Simulation summary

| formula | system | functional | remark | XPS chemical shift ΔEb of the Zn 2p level relative to its mean in the defect-free film [eV] |
|---|---|---|---|---|
| amorphous InGaZnO4 of low density (5.53 g/cm³) | Zn atom (neighbours O at 1.94, 1.99 and 2.02 Å; H at 1.65 Å; nearest metal Zn at 2.92 Å; 1.65 Å from the defect) at interstitial H (charge -1; as H on metal; nearest metals Zn at 1.7 Å, Zn at 1.7 Å, Ga at 3.3 Å, Zn at 3.5 Å and In at 3.7 Å) | LAK ΔSCF on r2SCAN geometries | not checked against measurements; a learned potential made the glass; usually not the lowest form at this charge; without the cell's charged background, about 0.2 eV higher per unit of positive charge | -0.33 |